{"formula": "short-circuited ZrB2(0001)/Al0.67Sc0.33N(0001)/ZrB2(0001) capacitor with a wurtzite film and Zr-terminated electrodes", "case": "8 cation planes thick, ordered alloy with zigzag chains of the rarer cation, AlB2-type ZrB2 strained to fit the film, abrupt single-domain model, at the interface that the polarization points away from", "xc": "r²SCAN+rVV10", "remark": "not checked against measurements", "areal density of contacts between scandium in the film and zirconium in the electrode [per nm²]": 10.9, "d_min(Sc_film–Zr_electrode) [angstrom]": 3.05, "mean interfacial bond length between film Sc and electrode Zr [angstrom]": 3.08}